Computed values

An O atom (bonded to 4 In; 3.58 Å from the defect) at an O vacancy (charge 0; the missing O was bonded to 1 In, 1 Ga and 1 Zn; nearest metals In at 1.8 Å, Zn at 1.9 Å, Ga at 2.3 Å, In at 2.9 Å and In at 3.5 Å) in a-InGaZnO4 was studied in LAK on r2SCAN geometries (remark: such values missed their lab check; a learned potential made the glass), where its ¹⁷O quadrupole coupling C_Q (eQV_zz/h) equals -2.37 MHz.